Simulation summary

Within PBE0-D3(BJ)/SMD//B3LYP-D4, F⁻-assisted hydrolysis of the Si–N bond in the silicon nitride cluster model Si(NH₂)₂F-NHSiH₃ in aqueous solution (associative pathway, second alternative to the lowest one located, 3 additional explicit waters, etchant concentration 1 mol/L) (remark: this method missed its lab check; ωB97M-V's Si-N barriers are far below those from measured etch rates) is found to have a Gibbs free energy barrier at 25 °C (largest rise from the reactants or any preceding minimum) of 66.9 kJ/mol. Within HSE06, Ni-doped monoclinic HfO₂ (P21/c) with Ni on 9.38% of cation sites and charge-compensating vacancies on 4.69% of O sites (zero stress, one Hf₂₉Ni₃O₆₁ special quasirandom structure (SQS)) (remark: not checked against measurements; an electronic state is unsure) is found to have a calculated bandgap (counting any defect levels) of 4.34 eV. Within r2SCAN+rVV10//rev-vdW-DF2, the reaction RuO4* → RuO3* + O* on Al-terminated RuAl(100) precovered with 16.7 O per nm² (cell cross-section 1.07 nm^2) (remark: the same calculation in rev-vdW-DF2 missed its lab check on clean surfaces' barriers; the layer has a lower arrangement that the search missed; the surface itself rearranges; may include the slab's own magnetism; the layer rearranges into a lower form than its reference; a reactant or product has no intact minimum) is found to have a transition-state level on the energy profile, with the gas-phase reactant as zero of -4.46 eV. Within r2SCAN with semicore states, a Zn atom (bonded to 4 O at 1.89 to 2.06 Å) in amorphous In-Ga-Zn oxide (In:Ga:Zn = 4:1:1) (defect-free, quenched sample 1) (remark: such values missed their lab check; a learned potential made the glass; the sign means little, as η is near 1) is found to have an electric quadrupole interaction constant C_Q(⁶⁷Zn) of 21.1 MHz. the reaction Rh(cod)(Cp)* → Rh(Cp)* + cod* on Rh(111) precovered with 5.7 NH per nm² (1.57 nm² cell, cod: 1,5-cyclooctadiene) was studied in harmonic transition-state theory on rev-vdW-DF2 (remark: this method missed its lab check on clean surfaces' barriers; DFT didn't follow the whole path; may be too fast, as any rise to the separated fragments isn't counted), where its log10 of the forward rate constant in s⁻¹ at 200 °C equals -11.8, its log10 of the forward rate constant in s⁻¹ at 300 °C equals -7.4, its log10 of the forward rate constant in s⁻¹ at 400 °C equals -4.3 and its base-10 logarithm of the reaction probability per incident gas molecule at 300 °C, if not blocked by the layer equals -16.6. AlN, layered hexagonal, buckling suppressed by constraint, La dopant on 16.7% of cation sites (εxx = εyy = -2% referred to the wurtzite phase's (0001) plane, one SQS realization, Al₄₀La₈N₄₈) was studied in r2SCAN+rVV10 (remark: the same calculation in HSE06 missed its lab check), where its calculated bandgap (counting any defect levels) equals 1.94 eV. Within HSE06, interstitial O in InGaZnO4 (P2/m) (with its cations ordered, in its lowest form at each charge) (remark: not checked against measurements) is found to have a (+/0) charge transition level above the VBM of 0.79 eV, a pressure coefficient of the (+1/0) charge transition level with respect to the valence band edge of -25 meV/GPa and a pressure derivative of the (+1/0) level depth below the conduction-band minimum of 48 meV/GPa. Within r2SCAN, S on O's site next to interstitial F in alpha-quartz SiO2 (P3221) (charge -1) (remark: such values missed their lab check) is found to have an initial-state chemical shift of the oxygen 1s binding energy for one atom 1.6 Å from the centre of the defect, referenced to the perfect lattice of -1.43 eV, an initial-state chemical shift of the oxygen 1s binding energy for one atom 1.7 Å from the centre of the defect, referenced to the perfect lattice of -1.51 eV, an initial-state chemical shift of the oxygen 1s binding energy for one atom 1.8 Å from the centre of the defect, referenced to the perfect lattice of -1.32 eV, an initial-state chemical shift of the oxygen 1s binding energy for one atom 3.5 Å from the centre of the defect, referenced to the perfect lattice of -0.91 eV, an initial-state chemical shift of the oxygen 1s binding energy for one atom 3.6 Å from the centre of the defect, referenced to the perfect lattice of -0.90 eV and an initial-state chemical shift of the oxygen 1s binding energy for one atom 4.1 Å from the centre of the defect, referenced to the perfect lattice of -0.88 eV.